First-principles data

1. hexagonal Sc₂CuSnN₄ (space group P6̄m2): PET-OMAD-S (machine-learned potential) elastic stiffness c11 186.9 GPa, elastic stiffness c12 189.0 GPa, elastic stiffness c13 113.4 GPa, elastic stiffness c33 155.5 GPa, elastic stiffness c44 49.78 GPa
2. trigonal InBN₂ (space group P3m1): PET-OMat-S (machine-learned potential) elastic stiffness c11 -106.7 GPa, elastic stiffness c12 431.3 GPa, elastic stiffness c13 101.2 GPa, elastic stiffness c33 491.6 GPa, elastic stiffness c44 40.66 GPa
3. trigonal PbHgSeTe (space group P3m1): MACE-MPA-0 (machine-learned potential) elastic stiffness c11 34.16 GPa, elastic stiffness c12 16.87 GPa, elastic stiffness c13 22.19 GPa, elastic stiffness c33 43.41 GPa, elastic stiffness c44 -0.12 GPa
4. ZrSi5N8 (space group I-4): PET-OMat-S+D3(BJ) (machine-learned potential) elastic stiffness c11 73.68 GPa, elastic stiffness c12 454.0 GPa, elastic stiffness c13 180.1 GPa, elastic stiffness c33 246.7 GPa, elastic stiffness c44 112.9 GPa
5. cubic silver oxide (space group Pn3̄m): DFT-PBE (remark: doubtful) elastic stiffness c11 70.62 GPa, elastic stiffness c12 68.29 GPa, elastic stiffness c44 0.12 GPa
6. cubic NiAl₂ (space group Fm3̄m): EAM (force field) elastic stiffness c11 122.0 GPa, elastic stiffness c12 81.54 GPa, elastic stiffness c44 -4.31 GPa
7. rhombohedral CdPtAs₂ (space group R3m): PET-MAD-S 1.6 (machine-learned potential) elastic stiffness c11 83.80 GPa, elastic stiffness c12 99.22 GPa, elastic stiffness c13 60.95 GPa, elastic stiffness c33 80.26 GPa, elastic stiffness c44 -35.86 GPa
8. cubic LaAl₆ (space group Pm3̄m): DFT (LDA) (remark: doubtful: the cell is unstable against strain in DFT) elastic stiffness c11 96.39 GPa, elastic stiffness c12 13.06 GPa, elastic stiffness c44 -23.68 GPa